First-principles data

freestanding (-111)-oriented monoclinic Hf0.5Zr0.5O2 (P21/c) thin film with a thickness of 6 cation layers, Hf and Zr in alternate planes, 2×1 cell, bare, doped with 2 La for Hf and 1 O vacancy per 88 Å² cell, dopants in the second cation layer by PBEsol on r2SCAN+rVV10 geometries (remark: the same calculation in r2SCAN+rVV10 missed its lab check) → ΔE_seg referenced to the film's central layers (negative if exothermic) -0.157 eV per La